Simulation summary

HfSnS2SeTe (space group P1) | LDA (remark: doubtful: it includes the strain energy of another functional's geometry) | mixing enthalpy with respect to Pm Hf2S2SeTe and Pm Sn2S2SeTe 25.22 meV per atom